Simulation summary

[PET-OMat-S (machine-learned potential)] Ca2SbH [P4/nmm, tetragonal]: cell volume per atom = 23.1 Å^3/atom